Q: What does HSE06 give for the (112̄0) surface plane of BeMgTe₄Zn₂ [P3m1] (film thickness 6.4 Å)?
A: The calculated E_g^dir is 2.829 eV.

Q: What does PET-OMat-S (machine-learned potential) give for the (110) surface plane of L10 CdPd (film thickness 4.2 Å)?
A: The surface formation energy is 0.90 J m⁻².

Q: What does PBEsol give for the (112̄0) surface plane of BaIrO₃ [P6₃mc] (film thickness 11.4 Å)?
A: The surface formation energy is 0.67 J m⁻².

Task: estimate the SCAN+rVV10 result for RhSnZn [F4̄3m].
Answer: DOS within ~0.4 eV of E_F 0.439 states/eV per atom

Q: What does optB88-vdW give for a Bi dopant on a S site (site 4 of 4) in 6R-S₂Ta [R3m] (sublattice concentration 1/16)?
A: The DOS within ~0.4 eV of E_F is 0.517 states/eV per atom.

Task: estimate the HSEsol result for Pb substituting for Al (next to 3 N) in Ga3Al3N4As2 [P3m1] (1 in 9).
Answer: DOS within ~0.4 eV of E_F 0.065 states/eV per atom

Q: What does PBEsol give for a (100)-oriented film of Al₃MoTi₂ (ca. 8 Å thick, in the ordered crystal's own setting, outermost Al sites occupied by Ga)?
A: The electron work function is 4.11 eV.

Task: estimate the HSE06 result for the (11-20) surface of YAgOSe [R-3m] (3.9 Å film).
Answer: mean nearest-neighbour (NN) spacing 2.324 Å, film thickness measured between the outermost atomic centers 2.817 Å and shortest nearest-neighbor distance 2.104 Å

Task: estimate the AM05 result for Cu3NiTeSe3 [R3m].
Answer: DOS within ~0.4 eV of E_F 0.776 states/eV per atom and enthalpy of mixing ΔH_mix from the P4̄3m end members Cu₃NiTe₄ and Cu₃NiSe₄ -8.833 meV atom⁻¹

Q: What does HSE06 give for Cu₄Sc₃Y [P4/mmm]?
A: The DOS within ~0.4 eV of E_F is 0.549 states/eV per atom.

Task: estimate the vdW-DF-cx result for the (110) surface plane of CaIrY [F4̄3m] (film thickness 7.1 Å) (remark: doubtful: it includes the strain energy of another functional's geometry).
Answer: surface formation energy 1.22 J m⁻²

Q: What does HSE06 give for the (010) surface plane of Cu₂HfSe₄Tl₂ [C2/m] (film thickness 5.8 Å)?
A: The calculated E_g^dir is 1.653 eV.